When BCl3 adsorbed on Si(100)-(2×1):Cl with one Cl per dimer atom (1.18 nm² slab cell, gas phase at 10 Pa) is calculated with transition-state theory on ωB97M-V//r2SCAN+rVV10 (remark: not checked against measurements), the log10 θ_eq of the intact molecule at 250 °C, neglecting reactions is -9.3.
We ran transition-state theory on HSE06-D3(BJ)//r2SCAN+rVV10 on MoCl5 adsorbed on a full inhibitor layer of butanoic acid (bound by nPrCOOH + OH* → C4H7O2* + H2O; 3.4 per nm²), less one molecule per cell, on amorphous SiO2 surface with an OH density of 4.1 nm⁻² (1.45 nm² slab cell, gas phase at 10 Pa) (remark: not checked against measurements; one patch of a glass that a learned potential made; the slab has a lower form; with estimated vibrations) and found that its log10 θ_eq of the intact molecule at 400 °C, neglecting reactions is -5.1.
We ran transition-state theory on optB88-vdW//r2SCAN+rVV10 on dimethylbis(methylcyclopentadienyl)hafnium adsorbed on a full inhibitor layer of acetylacetone (enol) (bound by Hacac + NH2* → C5H7O2* + NH3; 3.4 per nm²), less one molecule per cell, on a-Si3N4 surface bearing 4.3 NH2 groups and 4.3 NH groups per nm² (1.16 nm² slab cell, gas phase at 10 Pa) (remark: not checked against measurements; one patch of a glass that a learned potential made; the slab has a lower form; with estimated vibrations) and found that its log10 θ_eq of the intact molecule at 250 °C, neglecting reactions is -4.1.
We ran transition-state theory on optB88-vdW//r2SCAN+rVV10 on HfCl4 adsorbed on a full inhibitor layer of butanethiol (bound by BuSH → C4H9S* + ½ H2; 5.7 per nm²), less one molecule per cell, on clean Ru(0001) (1.57 nm² slab cell, gas phase at 10 Pa) (remark: not checked against measurements; with estimated vibrations) and found that its log10 θ_eq of the intact molecule at 250 °C, neglecting reactions is -7.9.
When MoCl5 adsorbed on a full inhibitor layer of acetylacetone (enol) (bound by Hacac + OH* → C5H7O2* + H2O; 3.0 per nm²) on hydroxylated monoclinic ZrO2(-111), with 4.5 bridging OH per nm² (1.33 nm² cell, gas at 10 Pa) is calculated with transition-state theory on HSE06-D3(BJ)//r2SCAN+rVV10 (remark: not checked against measurements; the adsorbed precursor is ionized, so this holds only at about one per cell; with estimated vibrations), the log10 θ_eq of the intact molecule at 400 °C, neglecting reactions is -8.4.
When MoO2Cl2 adsorbed on a full inhibitor layer of 1,2,4-triazole (bound by triazole → C2H2N3* + ½ H2; 5.6 per nm²), less one molecule per cell, on pristine (100) surface of TiN (1.78 nm² slab cell, gas phase at 10 Pa) is calculated with transition-state theory on optB88-vdW//r2SCAN+rVV10 (remark: not checked against measurements; with estimated vibrations), the log10 θ_eq of the intact molecule at 400 °C, neglecting reactions is -3.3.
When tetrakis(dimethylamido)hafnium adsorbed on a full inhibitor layer of hexanethiol (bound by HexSH → C6H13S* + ½ H2; 6.1 per nm²), less one molecule per cell, on bare W(110) (1.48 nm² cell, gas at 10 Pa) is calculated with transition-state theory on r2SCAN+rVV10 (remark: not checked against measurements; the reference layer relaxed to a lower form; with estimated vibrations), the log10 θ_eq of the intact molecule at 250 °C, neglecting reactions is -8.8.
We ran transition-state theory on r2SCAN+rVV10 on tetrakis(ethylmethylamido)hafnium adsorbed on a full inhibitor layer of acetylacetone (enol) (bound by Hacac → C5H7O2* + ½ H2; 2.7 per nm²) on clean Cu(111) (1.48 nm² slab cell, gas phase at 10 Pa) (remark: not checked against measurements; the inhibitors move aside, over an unknown barrier; with estimated vibrations) and found that its log10 θ_eq of the intact molecule at 250 °C, neglecting reactions is -5.3.
When dichlorobis(cyclopentadienyl)hafnium adsorbed on a full inhibitor layer of (dimethylamino)trimethylsilane (bound by SiMe3(NMe2) + H* → SiC3H9* + C2H7N; 2.5 per nm²) on amorphous HfO2 surface with an OH density of 6.7 nm⁻² (1.19 nm² slab cell, gas phase at 10 Pa) is calculated with transition-state theory on optB88-vdW//r2SCAN+rVV10 (remark: not checked against measurements; one patch of a glass that a learned potential made; with estimated vibrations), the log10 θ_eq of the intact molecule at 250 °C, neglecting reactions is -4.7.
We ran transition-state theory on HSE06-D3(BJ)//r2SCAN+rVV10 on MoCl5 adsorbed on a full inhibitor layer of acetylacetone (enol) (bound by Hacac + OH* → C5H7O2* + H2O; 3.6 per nm²), less one molecule per cell, on amorphous Al2O3 surface with an OH density of 7.2 nm⁻² (1.11 nm² slab cell, gas phase at 10 Pa) (remark: not checked against measurements; a better pose may have been missed; one patch of a glass that a learned potential made; the adsorbed precursor has a lower state, perhaps behind a barrier; the slab has a lower form; with estimated vibrations) and found that its log10 θ_eq of the intact molecule at 400 °C, neglecting reactions is -8.0.
When MoOCl4 adsorbed on 4H-SiC(0001), with one OH on each top Si atom (0.98 nm² cell, gas at 10 Pa) is calculated with transition-state theory on r2SCAN+rVV10 (remark: not checked against measurements; an electron probably moves on adsorption; on the hexagonally stacked one of this polytype's two terraces), the log10 θ_eq of the intact molecule at 250 °C, neglecting reactions is -8.0.
We ran transition-state theory on r2SCAN+rVV10 on MoO2Cl2 adsorbed on a full inhibitor layer of butanoic acid (bound by nPrCOOH → C4H7O* + O* + ½ H2; 3.9 per nm²), less one molecule per cell, on clean Mo(110) (1.54 nm² slab cell, gas phase at 10 Pa) (remark: not checked against measurements; with estimated vibrations) and found that its log10 θ_eq of the intact molecule at 400 °C, neglecting reactions is 0.0.